With r2SCAN+U, we obtain for Gd7InV8F48 (Fm-3m, #225) (remark: the magnetic order is undecided) a site magnetic moment (max.) of 6.85 μ_B, a J_s of 0.34 T and an energy by which FM order is favored over the best competing order of -2 meV per magnetic atom. Calculations on HoBr2F (P63/mmc, #194) with HSE06+D3 (remark: 4f levels left out) yield a calculated energy gap of 4.95 eV. With r2SCAN+rVV10, we obtain for the (001) face of Ca2FeRuSi2 (P-4m2, #115) an electron work function of 2.42 eV. With r2SCAN, harmonic, we obtain for PbCd15Se16 (Im-3m, #229) a min ω_opt(Γ) (r2SCAN, < 0 if imaginary) of -18 cm-1, an ω_max(Γ) (r2SCAN, no LO-TO splitting) of 168 cm-1, a lowest wavenumber of the cell-doubling phonons calculated with r2SCAN (negative if imaginary) of -38 cm-1, a largest imaginary phonon frequency (r2SCAN, given as negative, 0 if none) of -38 cm-1 and a highest lattice vibrational frequency from the r2SCAN meta-GGA of 172 cm-1. With r2SCAN, we obtain for the (10-12) face of SrYIn (P63/mmc, #194) a non-dissociative N2 adsorption energy with the r2SCAN functional of -2.62 eV. With r2SCAN, we obtain for the (112) face of BaPtGaSn2 (I4mm, #107) a non-dissociative H2O adsorption energy with the r2SCAN functional of -0.59 eV. With PBEsol, we obtain for the (11-20) face of Hf5NiSn3 (P63/mcm, #193) (non-spin-polarized) an electron work function of 4.22 eV. With r2SCAN+U ΔSCF, scaled to measurement, we obtain for K3GdI3Br3 (R3, #146) an estimated E_abs (Ce³⁺, lowest 4f→5d) of 3.42 eV. With r2SCAN, we obtain for LaRh6Sb4 (P-6m2, #187) a volume per atom of 18.4 Å3/atom. Calculations on the (170) face of LuPdGa2 (Cmcm, #63) with r2SCAN yield an electron work function of 3.69 eV. With r2SCAN+rVV10, we obtain for the (100) surface of rock-salt NaBr (Fm-3m) an ionization potential (IP) of 6.66 eV. With r2SCAN+rVV10, against HSE06's band edges, we obtain for a Ni interstitial in SbAs3Te6 (P21/m, #11) an E_C − E_D of 0.47 eV and a trap depth of the deepest defect level, relative to the nearest band edge of 0.20 eV. With r2SCAN+rVV10, we obtain for Sc2SbTe (R-3m, #166) a surface energy for the energetically favored orientation and termination of 0.65 J m⁻² and a work function Φ for the most stable facet and termination of 3.55 eV. With r2SCAN, we obtain for NiAs-type TiS a bulk modulus of 146 GPa. With r2SCAN+U, we obtain for LaMn3Ga4O12 (Im-3, #204) a volume per atom of 10.2 Å3/atom. Calculations on Mg3TeSe2 (Cc, #9) with a fit to the RPA's screening (on r2SCAN's bands) yield a range-separation parameter of 1.12 Å⁻¹. Calculations on FeSbSe (P21/c) with r2SCAN+rVV10 yield a bulk modulus of 123 GPa. With r2SCAN, we obtain for the (110) face of Sc2CoIn (P4/mmm, #123) a non-dissociative H2O adsorption energy with the r2SCAN functional of -0.86 eV. With r2SCAN, we obtain for the (110) face of Pt7Ga (Fm-3m, #225) a surface energy σ of 1.79 J m⁻². With r2SCAN, we obtain for Ca2SnGeSi2O10 (P-1, #2) a calculated density of 4.39 g/cc, an E_compound − E_competing phases of 1 meV per atom and a cohesive energy per atom of 5.81 eV/atom. With r2SCAN, we obtain for Cs2HfO3 (Cmcm, #63) a depth of the hole polaron level of 2.15 eV, a self-trapping energy E_ST of a hole of 0.75 eV and a depth of the self-trapped hole level on O of 2.15 eV. Calculations on Sb at the Sn position in rutile SnO2 (P42/mnm, #136) with a hydrogen-like model (on r2SCAN's band mass) (remark: a hydrogen-like estimate) yield an E_C − E_D of 0.03 eV and a trap depth of the deepest defect level, relative to the nearest band edge of 0.03 eV. Calculations on a neutral vacancy on the Mn sublattice in MnPt5Ga (P4/mmm, #123) with r2SCAN yield a change in net spin moment caused by a single vacancy of -4.04 μ_B. Calculations on OsSbTe (P21/c) with the study of doping limits (r2SCAN+rVV10, against HSE06's band edges) yield a depth of the n-type pinning level below the bottom of the conduction band of 0.56 eV and a p-type pinning energy relative to the VBM of 0.29 eV.